First-principles data

chlorinated α-Al2O3(0001) with 5.1 terminal Cl and 5.1 bridging OH per nm², reaction O-H* + BCl3 → O-BCl2* + HCl (first ligand exchange), 1.37 nm² supercell by transition-state theory on RPBE//r²SCAN+rVV10 (remark: r2SCAN+rVV10 missed its lab check on barriers) => log10 of the rate of crossing the barrier in s⁻¹ (from the gas at 1 Torr, per free site, 100 °C) -35.0, log10 of the rate of crossing the barrier in s⁻¹ (from the gas at 1 Torr, per free site, 200 °C) -26.9, log10 of the rate of crossing the barrier in s⁻¹ (from the gas at 1 Torr, per free site, 300 °C) -21.6, log10 of the rate of crossing the barrier in s⁻¹ (from the gas at 1 Torr, per free site, 400 °C) -17.9
zinc-blende ZnS (F-43m), vacancy of S, net spin 1 μB at charge -1 and 0 μB at charge -2 by r²SCAN + one-dimensional multiphonon theory with HSE06 coupling (remark: other routes probably dominate; such values missed their lab check badly, and real capture can be far faster) => direct multiphonon capture cross-section at 300 K (electron capture at charge -1) 6.9e-21 cm²